MgIn2GeN4 (I-42m), neutral Ge vacancy, Ge-rich by r2SCAN -> energy of formation 5.94 eV
TcCo5Al2 (I4/mmm, no. 139) by r2SCAN -> bulk elastic modulus 196 GPa
potassium zirconate (Pnma, no. 62) by r2SCAN -> surface V_O formation energy 5.49 eV
SrYSi4N7 (P63mc, no. 186) by HSE06 -> magnetic moment 0.00 μB per atom
TiGe2O6 (P42/mnm, no. 136) by r2SCAN -> bulk elastic modulus 245 GPa
β-yttrium trialuminide by r2SCAN -> magnetic moment 0.00 μB per atom
KCo2Si2 (I4/mmm) by r2SCAN -> shear modulus 36 GPa, Young's modulus of elasticity 83 GPa
LaTeCl (Pnma, no. 62) by r2SCAN+rVV10 -> formation energy -2.37 eV/atom
rhombohedral bismuth telluride (R-3m, no. 166) by HSE06 -> calculated band gap Eg 1.04 eV; vs observed: band gap 0.15 eV (300 K)
Zr5CdBi3 (P63/mcm), (0001) surface by r2SCAN -> vacuum work function 3.34 eV
ferroelectric orthorhombic zirconia, Ga_i by the study of a defect (r2SCAN, against HSE06's band edges) -> defect formation energy (DFE) with EF at the center of the band gap, under defect-favoring growth conditions 2.78 eV, interstitial formation energy at mid-gap (elemental reference) 2.78 eV
BaMg2Si2O7 (C2/c, no. 15) by G0W0 from r2SCAN (with r2SCAN's spin-orbit coupling added) -> calculated direct QP gap (G₀W₀+SOC) 8.07 eV, calculated energy of the minimum direct gap above Eg in G₀W₀ with SO coupling 0.10 eV